Calculated properties

| compound | case | method | remark | result |
|---|---|---|---|---|
| clean Si(001)-2×1 with one Sn atom at the nearest top-layer site of the same type, not bonded to the site | reaction Si2H6(g) → Si2H5* + H* (dissociative adsorption) at the two atoms of one dimer (bare Si and bare Si), slab model with a 2.36 nm² lateral cell | rev-vdW-DF2//r²SCAN+rVV10 | r2SCAN+rVV10 missed its lab check on barriers | activation barrier (from the adsorbed state) 0.30 eV; transition-state energy (relative to the separated reactants) -0.30 eV; reverse barrier 1.95 eV; overall barrier (largest rise from any state to a later one) 0.30 eV |
| H-terminated Si$_{0.5}$Ge$_{0.5}$(100)-(2×1) (one H per dimer atom) | reaction Ge2H6 → GeH2(GeH3)* + H* (opening one of the surface's Si-Ge bonds), 1.22 nm² of surface per supercell | optB88-vdW//r²SCAN+rVV10 | r2SCAN+rVV10 missed its lab check on barriers; one random arrangement of the alloy | activation barrier (from the adsorbed state) 1.83 eV; transition-state energy (relative to the separated reactants) 1.36 eV |
| bare Ru(0001) | reaction C4H9S* → C4H9* + S* at a full inhibitor layer of butanethiol (bound by BuSH → C4H9S* + ½ H2; 5.7 per nm²), 1.57 nm² cell | r²SCAN+rVV10 | this method missed its lab check on layers' densities and losses | activation barrier 0.73 eV |
| α-cristobalite SiO2(101) with 4.9 single silanols per nm² | reaction O-SiH2I* + H → O-SiH2* + HI (ligand's removal by a hydrogen atom; following O-H* + SiH2I2 → O-SiH2I* + HI; the grafted Si is bonded to one O of the surface), 1.63 nm² cell | HSE06-D3(BJ)//r²SCAN+rVV10 with a CCSD(T) cluster correction | not checked against measurements; no saddle was found | activation barrier (from the adsorbed state) 0.34 eV; overall barrier (largest rise from any state to a later one, desorption included) 0.41 eV |
| clean (100) surface of TiN | reaction MoCl5 → MoCl4* + Cl* at a full inhibitor layer of butyltrihydroxysilane (bound by Si(nBu)(OH)3 → SiC4H11O3* + ½ H2; 5.6 per nm²), less one molecule per cell,, 1.78 nm² of surface per supercell | r²SCAN+rVV10 | not checked against measurements; an unconfirmed saddle; the adsorbed precursor is ionized, so this holds only at about one per cell | activation barrier (from the adsorbed state) 0.19 eV |
| bare m-ZrO$_{2}$(-111) surface | etch step CH3Cl(g) → CH3 (on 1 O) + Cl (on 1 Zr) (CH3Cl breaking its C-Cl bond), periodic surface cell, 1.33 nm² in area | HSE06-D3(BJ)//r²SCAN+rVV10 | not checked against measurements | activation barrier (from the adsorbed state) 1.52 eV; transition-state energy (relative to the separated reactants) 0.74 eV; reverse barrier 2.34 eV; overall barrier (largest rise from any state to a later one) 1.52 eV |
| amorphous Si2N2O with 1.7 NH2, 3.4 OH and 3.4 NH per nm² | reaction N-H* + PCl3 → N-PCl2* + HCl, 1.18 nm² cell | HSE06-D3(BJ)//r²SCAN+rVV10 | r2SCAN+rVV10 missed its lab check on barriers; its edge-sharing tetrahedra may be unusually reactive; one patch of a glass that a learned potential made; the saddle covers only part of the step; the slab has a lower form | activation barrier (from the adsorbed state) 1.02 eV; transition-state energy (relative to the separated reactants) 0.37 eV |
| H/Si(001)-(2×1) with ε∥ = +1.5% | reaction H* + H* → H2(g) (recombinative desorption) with one atom from each of two neighbouring top atoms that aren't dimerised (SiH-H and SiH-H), slab model with a 2.44 nm² lateral cell | r²SCAN+rVV10 | this method missed its lab check on barriers; a lower path may exist | activation barrier 2.70 eV; reverse barrier (from the adsorbed products) 2.48 eV |
| fluorinated β-Ga2O3(010), with 11.6 F per nm² | ligand transfer F* + GaCl3 → Cl* + GaFCl2, which hands Cl to a top Ga atom (originally bonded to 3 F and 2 O), 1.37 nm² cell | HSE06-D3(BJ)//r²SCAN+rVV10 | r2SCAN+rVV10 missed its lab check on barriers; a higher saddle may lie on the way; a lower path may exist; the surface is metastable, as it has a lower form | activation barrier (from the adsorbed state) 0.80 eV; transition-state energy (relative to the separated reactants) -1.09 eV; reverse barrier (from the adsorbed products) 0.37 eV |
| clean (111) surface of iridium | reaction SiMe3(NMe2) → SiMe3* + NMe2* (SiMe3(NMe2) = (dimethylamino)trimethylsilane), 1.02 nm² of surface per supercell | r²SCAN+rVV10 | this method missed its lab check on barriers; a structure isn't fully relaxed | activation barrier (from the adsorbed state) 1.08 eV; transition-state energy (relative to the separated reactants) -0.34 eV |
| 4H-SiC(000-1) that is otherwise covered with H | reaction C2H5* → H* + C2H4(g) (β-hydride elimination; the group's β H atom goes to the C atom that bore the alkyl) at two neighbouring top atoms (C-C2H5 and C-H), slab model with a 0.98 nm² lateral cell | ωB97M-V//r²SCAN+rVV10 | not checked against measurements; a lower path may exist | activation barrier 4.45 eV; reverse barrier (from the adsorbed products) 3.73 eV |
| clean (110) surface of tungsten | reaction Si2Cl6 → Si2Cl3* + Cl* + Cl* + Cl* (in which further bonds part too), 1.13 nm² of surface per supercell | RPBE//r²SCAN+rVV10 | r2SCAN+rVV10 missed its lab check on barriers; a lower, reacted state exists | activation barrier (from the adsorbed state) -0.32 eV |
| amorphous HfO$_{2}$ surface with an OH density of 6.7 nm⁻² | reaction O-H* + Ru(EtCp)2 → O-Ru(EtCp)* + EtCpH (Ru(EtCp)2 = bis(ethylcyclopentadienyl)ruthenium) at a full inhibitor layer of acetylacetone (enol) (bound by Hacac + OH* → C5H7O2* + H2O; 3.3 per nm²), less one molecule per cell,, 1.19 nm² of surface per supercell | r²SCAN+rVV10 | not checked against measurements; a higher saddle may lie on the way; crowded by its periodic images; from a constrained structure, not a true saddle; one patch of a glass that a learned potential made | activation barrier (from the adsorbed state) 3.08 eV |
| bare tetragonal SrTiO3(001), SrO-ended | etch step *Sr + *OH + HF(g) → *Sr-F + H2O(g) (HF turning OH into H2O, with its F going to Sr; once the site has reacted with 1 HF), 1.21 nm² cell | RPBE//r²SCAN+rVV10 | not checked against measurements; a higher saddle may lie on the way; a lower path may exist; the saddle covers only a later part of the step | activation barrier (from the start of the path) 0.29 eV; transition-state energy (relative to the separated reactants) -0.95 eV; overall barrier (largest rise from any state to a later one, desorption included) 0.60 eV |
| fluorinated hexagonal wurtzite (P6_3mc) ZnO(10-10) with 11.9 F/nm² | ligand transfer F* + SiCl2(CH3)2 → Cl* + SiFCl(CH3)2, which hands Cl to a top Zn atom (originally bonded to 4 F and 1 O), periodic surface cell, 1.34 nm² in area | rev-vdW-DF2//r²SCAN+rVV10 | r2SCAN+rVV10 missed its lab check on barriers; a higher saddle may lie on the way; the surface is metastable, as it has a lower form | activation barrier (from the adsorbed state) 0.55 eV; transition-state energy (relative to the separated reactants) 0.07 eV; reverse barrier (from the adsorbed products) 1.38 eV; overall barrier (largest rise from any state to a later one, desorption included) 0.55 eV |
| Pt(111) at a terrace loading of 0.9 F/nm² | etch step *Pt + *F → PtF(g) (the Pt is an adatom, and takes F from the terrace), periodic surface cell, 1.07 nm² in area | RPBE//r²SCAN+rVV10 | not checked against measurements; another form of the site takes a further ligand with no barrier; its electronic state is in doubt; the saddle may be that of another motion | activation barrier 0.35 eV; reverse barrier (from the adsorbed products) 1.44 eV |
| amorphous Ta$_{2}$O$_{5}$ surface with an OH density of 4.7 nm⁻² | reaction O-H* + MoOF4 → O-MoOF3* + HF, 1.27 nm² of surface per supercell | HSE06-D3(BJ)//r²SCAN+rVV10 | r2SCAN+rVV10 missed its lab check on barriers; a lower path may exist; a proton moves first, over the path's highest saddle; includes a surface proton's move; one patch of a glass that a learned potential made; the slab has a lower form | activation barrier (from the adsorbed state) 0.46 eV |
| (111) surface of SrF$_{2}$ | ligand transfer F* + Si(CH3)4 → CH3* + SiF(CH3)3, which hands CH3 to a top Sr atom (originally bonded to 7 F), periodic surface cell, 1.29 nm² in area | HSE06-D3(BJ)//r²SCAN+rVV10 | r2SCAN+rVV10 missed its lab check on barriers | activation barrier (from the adsorbed state) 2.49 eV; transition-state energy (relative to the separated reactants) 1.99 eV; reverse barrier (from the adsorbed products) 1.14 eV; overall barrier (largest rise from any state to a later one, desorption included) 2.49 eV |
| otherwise uncovered (110) surface of In$_{0.5}$Ga$_{0.5}$As | reaction CH3* + H* → CH4(g) (recombinative desorption) at two bonded surface atoms (Ga-CH3 and As-H), slab model with a 1.46 nm² lateral cell | HSE06-D3(BJ)//r²SCAN+rVV10 | r2SCAN+rVV10 missed its lab check on barriers; a higher saddle may lie on the way; one random arrangement of the alloy | activation barrier 1.57 eV; reverse barrier (from the adsorbed products) 1.96 eV |
| Ge(100)-(2×1), with one H on each dimer atom | etch step (*Ge)2(*GeH)GeH + HBr(g) → (*Ge)2GeHBr + *GeH2 (HBr breaking the Ge-Ge dimer bond), 1.28 nm² cell | RPBE//r²SCAN+rVV10 | r2SCAN+rVV10 missed its lab check on barriers; a lower path may exist | activation barrier (from the adsorbed state) 1.32 eV; transition-state energy (relative to the separated reactants) 1.39 eV; reverse barrier 1.64 eV; overall barrier (largest rise from any state to a later one) 1.39 eV |
| bare α-Al$_{2}$O$_{3}$ surface with (0001) orientation | reaction SiMe3Cl → SiMe3* + Cl* (dissociative adsorption), slab model with a 1.37 nm² lateral cell | RPBE//r²SCAN+rVV10 | r2SCAN+rVV10 missed its lab check on barriers | activation barrier (from the adsorbed state) 1.43 eV; transition-state energy (relative to the separated reactants) 1.21 eV; reverse barrier 1.43 eV |
| clean InAs(110) | reaction Mg (adatom) + In (top layer) → Mg (top layer) + In (adatom) (an adatom's exchange into the top layer), 1.57 nm² cell | HSE06-D3(BJ)//r²SCAN+rVV10 | not checked against measurements | activation barrier 0.98 eV; reverse barrier 1.74 eV |
| bare m-WO$_{3}$(001) | reaction MoO2Cl2 → MoO2Cl* + Cl* (dissociative adsorption), slab model with a 1.08 nm² lateral cell | ωB97M-V//r²SCAN+rVV10 | r2SCAN+rVV10 missed its lab check on barriers | activation barrier (from the adsorbed state) 0.50 eV; transition-state energy (relative to the separated reactants) -0.62 eV; reverse barrier 0.12 eV; overall barrier (largest rise from any state to a later one) 0.50 eV |
| Mo(110) at a terrace loading of 3.6 Br/nm² | etch step *MoBr3 + *Br → MoBr4(g) (the Mo is an adatom, and takes Br from the terrace), periodic surface cell, 1.12 nm² in area | r²SCAN+rVV10 | not checked against measurements | activation barrier (from an intermediate) 0.32 eV; reverse barrier (from an intermediate) 0.41 eV |
| clean (111) surface of copper | reaction Ru(EtCp)(NC4H4) → Ru(EtCp)* + NC4H4* (Ru(EtCp)(NC4H4) = (ethylcyclopentadienyl)(pyrrolyl)ruthenium), 0.88 nm² of surface per supercell | r²SCAN+rVV10 | this method missed its lab check on barriers; a lower, reacted state exists; crowded by its periodic images | activation barrier (from the adsorbed state) 1.33 eV |
| Al$_{2}$SiO$_{5}$ glass | reaction Si-O + NH3 → Si-NH2 + H-O of one molecule with one Si-O bond, attack on Si with 4 O ligands, at one bond of length 1.61 Å selected for a low TS, leaving O attached to 1 Si and 1 Al at 122° relative to the bond | r²SCAN on r²SCAN+rVV10 geometries | barely checked against measurements; a learned potential made the glass; other bonds change too; probably about 0.2 eV too low, to judge by coupled cluster on molecules; the search is unsure in glasses with a metal; includes the molecule's move from another atom, where it may react more easily; the attacked bond doesn't fully break | activation barrier (from the molecule's lowest state beside the bond) 1.22 eV |
| amorphous Si3N4 with 4.3 NH2 and 4.3 NH per nm² | reaction N-H* + Ru(EtCp)(NC4H4) → N-Ru(EtCp)* + pyrrole (Ru(EtCp)(NC4H4) = (ethylcyclopentadienyl)(pyrrolyl)ruthenium), 1.16 nm² cell | optB88-vdW//r²SCAN+rVV10 | r2SCAN+rVV10 missed its lab check on barriers; its edge-sharing tetrahedra may be unusually reactive; one patch of a glass that a learned potential made; the slab has a lower form | activation barrier (from the adsorbed state) 1.17 eV; transition-state energy (relative to the separated reactants) 0.04 eV |
| (110) surface of ZnF$_{2}$ | ligand transfer F* + Hhfac → hfac* + HF, which hands hfac to a top Zn atom (originally bonded to 5 F), periodic surface cell, 1.65 nm² in area | ωB97M-V//r²SCAN+rVV10 | r2SCAN+rVV10 missed its lab check on barriers; a lower path may exist; no saddle was found; the product has a lower form | activation barrier (from the adsorbed state) 1.22 eV; overall barrier (largest rise from any state to a later one, desorption included) 1.22 eV |